Computed values

When the elementary step MoCl₄* → MoCl₃* + Cl* on Si-covered Mo(321) with 5.4 preadsorbed Si atoms per nm² (cell cross-section 1.11 nm^2) is calculated with r2SCAN+rVV10//rev-vdW-DF2 (remark: the same calculation in rev-vdW-DF2 missed its lab check on clean surfaces' barriers), the transition-state energy referenced to the vapour-phase reactant is -3.69 eV and the ΔETS relative to the clean surface (gas-phase reference for both) is 2.47 eV.